O<sub>6</sub>Sc<sub>2</sub>SrTi [Pmn2<sub>1</sub>, orthorhombic], potassium at the strontium position, 1 in 4 / DFT-r2SCAN / substitution energy E<sub>sub</sub> 4.57 eV
Cd<sub>3</sub>SeTe<sub>4</sub>Zn<sub>2</sub> [F222, orthorhombic], bromine at the tellurium position (next to 2 Cd and 2 Zn), 1 in 12 / PET-OMat-S+D3(BJ) (machine-learned potential) / substitution energy E<sub>sub</sub> -0.08 eV
Mo<sub>3</sub>S<sub>6</sub>Se<sub>2</sub>Sn [P3m1, trigonal], aluminum at the tin position, 1 in 4 / BEEF-vdW (remark: doubtful: it includes the strain energy of another functional's geometry) / substitution energy E<sub>sub</sub> -2.08 eV
chalcopyrite-type zinc tin antimonide, beryllium at the zinc position, 1 in 8 / r2SCAN+SOC (remark: doubtful: it includes the strain energy of another functional's geometry) / substitution energy E<sub>sub</sub> 0.38 eV
AuRhV<sub>3</sub> [I4mm, tetragonal], cobalt at the rhodium position, 1 in 5 / MACE-MPA-0 (machine-learned potential) / substitution energy E<sub>sub</sub> 0.55 eV
BaAuZnIn [R3m], Hg substituting for In, 1 in 8 / DFT-PBEsol / substitution energy E<sub>sub</sub> -0.04 eV
Ba<sub>2</sub>Ir<sub>2</sub>SiSn [P4mm, tetragonal], germanium at the tin position, 1 in 4 / DFT-PBEsol / substitution energy E<sub>sub</sub> -0.55 eV
cinnabar cadmium telluride [P3<sub>1</sub>21, trigonal], chlorine at the tellurium position, 1 in 12 / DFT-HSE06 (remark: doubtful: it includes the strain energy of another functional's geometry) / substitution energy E<sub>sub</sub> 0.52 eV
α-PbO2-type stannic oxide [Pbcn, orthorhombic], silver at the tin position, 1 in 8 / DFT-HSE06 / substitution energy E<sub>sub</sub> 7.87 eV
La2VPt3Si4 [P-4m2], Al substituting for Si (site 2 of 3), 1 in 16 / DFT-PBEsol / substitution energy E<sub>sub</sub> -0.01 eV
Bi<sub>4</sub>O<sub>11</sub>Ta<sub>2</sub> [P-1, triclinic], selenium at the oxygen position (site 4 of 11), 1 in 22 / DFT-r2SCAN / substitution energy E<sub>sub</sub> 3.48 eV
MgPd2Ga [P63/mmc], Sn substituting for Ga, 1 in 8 / DFT-r2SCAN / substitution energy E<sub>sub</sub> 0.39 eV
Cd<sub>5</sub>Hg<sub>3</sub>Se<sub>4</sub>Te<sub>4</sub> [Pm, monoclinic], chlorine at the tellurium position (site 1 of 4), 1 in 8 / MS-B86bl (remark: doubtful: it includes the strain energy of another functional's geometry) / substitution energy E<sub>sub</sub> 0.09 eV
BH<sub>3</sub>S [Pmc2<sub>1</sub>, orthorhombic], selenium at the sulfur position, 1 in 12 / PET-OMAD-S+D3(BJ) (machine-learned potential) / substitution energy E<sub>sub</sub> 0.77 eV
As<sub>4</sub>CaY<sub>2</sub>Zr [P2/m, monoclinic], selenium at the arsenic position (next to 1 Ca, 3 Y and 2 Zr), 1 in 16 / PET-MAD-S 1.6 (machine-learned potential) / substitution energy E<sub>sub</sub> -0.95 eV
As<sub>3</sub>Ga<sub>3</sub>InP [P1, triclinic], antimony at the arsenic position (next to 2 Ga and 2 In), 1 in 12 / SevenNet-l3i5 (machine-learned potential) / substitution energy E<sub>sub</sub> 0.62 eV
Ba<sub>3</sub>O<sub>7</sub>Sr<sub>4</sub> [Immm, orthorhombic], selenium at the oxygen position (site 4 of 4), 1 in 14 / DFT-HSE06 / substitution energy E<sub>sub</sub> 2.17 eV
Sr2H3B5O11 [C2], N substituting for O (site 6 of 6), 1 in 22 / TM (remark: doubtful: it includes the strain energy of another functional's geometry) / substitution energy E<sub>sub</sub> 4.87 eV
HfPdSn [P6<sub>3</sub>mc, hexagonal], zirconium at the hafnium position, 1 in 12 / DFT-PBEsol / substitution energy E<sub>sub</sub> -0.32 eV
Co<sub>2</sub>CuNb [Fm-3m, cubic], silver at the copper position, 1 in 8 / DFT-PBEsol / substitution energy E<sub>sub</sub> 0.90 eV
Ga2AlAs3 [C2], Si substituting for As (site 2 of 3), 1 in 24 / DFT-PBEsol (remark: doubtful) / substitution energy E<sub>sub</sub> 1.42 eV
RuTe<sub>2</sub>Zr<sub>6</sub> [P31m, trigonal], iodine at the tellurium position, 1 in 6 / DFT-PBEsol / substitution energy E<sub>sub</sub> 1.31 eV
Cd<sub>3</sub>Se<sub>4</sub>Te<sub>4</sub>Zn<sub>5</sub> [R3m, rhombohedral], sulfur at the selenium position (site 4 of 4), 1 in 12 / DFT-PBEsol (remark: doubtful: it relaxed to a cell whose proportions differ from the given one's by over 8%) / substitution energy E<sub>sub</sub> -0.15 eV
CrB-type zirconium monosilicide, indium at the silicon position, 1 in 12 / DFT-PBEsol / substitution energy E<sub>sub</sub> 1.84 eV